| formula | symmetry | case | method | remark | result |
|---|---|---|---|---|---|
| monoclinic Cu3PSe3S | Cm, no. 8 | - | HSE06 + SOC | - | relaxation-time-normalized electrical conductivity of the undoped crystal along its most conductive axis at 600 K 0.00013 ×10¹⁸ per Ω m s; relaxation-time-normalized electrical conductivity of the undoped crystal along its most conductive axis at 900 K 0.0093 ×10¹⁸ per Ω m s; undoped conductivity-to-relaxation-time ratio in the second most conductive principal direction at 600 K 9.7e-05 ×10¹⁸ per Ω m s; undoped conductivity-to-relaxation-time ratio in the second most conductive principal direction at 900 K 0.0080 ×10¹⁸ per Ω m s; undoped σ/τ along the least conducting axis at 600 K 6e-05 ×10¹⁸ per Ω m s; undoped σ/τ along the least conducting axis at 900 K 0.0050 ×10¹⁸ per Ω m s |
| rhombohedral As4Se3 | R-3m, no. 166 | hole-type charge carriers | r2SCAN + SOC | The undoped crystal's own electrons and holes change the coefficient by 10 μV/K or more up to 10¹⁹ per cm³ at 300 K, up to 10²⁰ at 600 K and up to 10²⁰ at 900 K, and the second set's often at heavier doping and lower temperature too. Those values, of which some even have their sign reversed, hang on the gap, and on giving electrons and holes the same relaxation time. r2SCAN usually makes a gap too narrow. HSE06 gives these bands a gap of 0.14 eV | Seebeck coefficient at 900 K and a carrier concentration of 1e+18 cm⁻³ -46 μV K⁻¹; Seebeck coefficient at 900 K and a carrier concentration of 1e+19 cm⁻³ -35 μV K⁻¹; Seebeck coefficient at 900 K and a carrier concentration of 1e+20 cm⁻³ 48 μV K⁻¹; Seebeck coefficient at 900 K and a carrier concentration of 1e+21 cm⁻³ 38 μV K⁻¹ |
| orthorhombic Cs2PdSb2 | Cmcm, no. 63 | - | r2SCAN + SOC | The undoped crystal's own electrons and holes change the coefficient by 10 μV/K or more up to 10¹⁹ per cm³ at 900 K, and the second set's often at heavier doping and lower temperature too. Those values, of which some even have their sign reversed, hang on the gap, and on giving electrons and holes the same relaxation time. HSE06 gives these bands a gap of 1.23 eV | intrinsic Seebeck coefficient at 600 K -437 μV K⁻¹; intrinsic Seebeck coefficient at 900 K -359 μV K⁻¹ |
| BaCaAs2 | P-6m2 | at 300 K | r2SCAN+rVV10 | - | phonon thermal conductivity (κ_ph) 4.4 W m⁻¹ K⁻¹; lattice thermal conductivity κ_l in the absence of isotopic disorder 4.4 W m⁻¹ K⁻¹; lattice thermal conductivity κ_L for 100 nm grains 3.0 W m⁻¹ K⁻¹; lattice thermal diffusivity (D_lat) 3.5 mm²/s; volumetric heat capacity at constant volume 1.28 MJ/(m³ K); heat-capacity-weighted anharmonic phonon linewidth as a percentage of frequency 2.0 |